Ga9In13Al2Se24 (No. 143) (far configuration) was studied in r²SCAN+D3(BJ), where its shortest Al–Al distance equals 5.029 angstrom. Within r2SCAN, Au2Fe7AlZr2 (No. 35) (near configuration) is found to have a shortest Al–Al distance of 2.573 angstrom. Within r2SCAN, Pd2Pt13Al (No. 38) (dopant pair: middle) is found to have a shortest Al–Al distance of 4.809 angstrom.